PET-OMAD-S+D3(BJ) (machine-learned potential) gives Bi2SiO5 (Cmc21) (uniaxial strain ∥ [100]: -3%, transverse dimensions constant) a strain energy per atom of 5.563 meV atom⁻¹ and a uniaxial stress σ (positive in tension) of -4.449 GPa.

r²SCAN predicts that MnCo2Sn3 (Cmmm) (+2% (100) biaxial strain) (remark: doubtful: the cells may be in different spin or electronic states, so their differences needn't come from the stated change) has a strain energy per atom of 1.547 meV atom⁻¹ and an average in-plane stress (tensile positive) of 0.312 GPa.

r²SCAN gives monoclinic wolframite ScNbO4 (+3% (001) biaxial strain) a strain energy per atom of 18.43 meV atom⁻¹ and an average in-plane stress (tensile positive) of 8.086 GPa.

r2SCAN+rVV10 gives PdSeO3 (P21/m) (-1.6% (001) biaxial strain) a strain energy per atom of 0.995 meV atom⁻¹ and an average in-plane stress (tensile positive) of -0.640 GPa.

vdW-DF3-opt1 predicts that Rb2HfIBr5 (I4mm) (strained +1.5% in shear between [110] and [001]) has a strain energy per atom of 0.258 meV atom⁻¹ and a τ of 0.167 GPa.

PET-OMat-S (machine-learned potential) gives ScInAlN3 (P3m1) (+1% (0001) biaxial strain) a strain energy per atom of 3.089 meV atom⁻¹ and an average in-plane stress (tensile positive) of 4.433 GPa.

GFN1-xTB (tight binding) predicts that In2Al2P3As (R3m) (-1.5% (0001) biaxial strain) has a strain energy per atom of 4.023 meV atom⁻¹ and an average in-plane stress (tensile positive) of -1.818 GPa.

LDA predicts that In3Al3NP5 (P3m1) (ε_[1-100] = +1%, uniaxial) has a strain energy per atom of 0.617 meV atom⁻¹ and a uniaxial stress σ (positive in tension) of 1.042 GPa.

PBEsol gives Mg3N2 (R-3c) (uniaxial strain ∥ [0001]: +1%, transverse dimensions constant) a strain energy per atom of 0.681 meV atom⁻¹ and a uniaxial stress σ (positive in tension) of 1.946 GPa.

non-SCC DFTB (tight binding) predicts that Si5C3 (I-42m) (ε_[001] = -1.5%, uniaxial) has a strain energy per atom of 1.706 meV atom⁻¹ and a uniaxial stress σ (positive in tension) of -2.572 GPa.

GFN1-xTB (tight binding) predicts that C (Fd-3m) (strained +3.38% in shear between [001] and [110]) has a strain energy per atom of 11.78 meV atom⁻¹ and a τ of 20.05 GPa.

LDA predicts that ZrTeS4 (P2/m) (strained +5.4% in shear between [100] and [010]) has a strain energy per atom of 2.863 meV atom⁻¹ and a τ of 0.757 GPa.

PBEsol gives Sc6WO12 (R-3) (+1.8% shear strain between [1-100] and [0001]) a strain energy per atom of 1.081 meV atom⁻¹ and a τ of 1.722 GPa.

LDA gives Cu2InAlSe4 (I-4) (-0.75% (001) biaxial strain) a strain energy per atom of 0.651 meV atom⁻¹ and an average in-plane stress (tensile positive) of -0.583 GPa.

PET-OMat-S (machine-learned potential) predicts that MgY2F8 (C2/m) (ε_[010] = -1.5%, uniaxial) has a strain energy per atom of 1.536 meV atom⁻¹ and a uniaxial stress σ (positive in tension) of -2.471 GPa.

PBEsol predicts that LuInSe2 (R3m) (-1% (0001) biaxial strain) has a strain energy per atom of 1.309 meV atom⁻¹ and an average in-plane stress (tensile positive) of -0.809 GPa.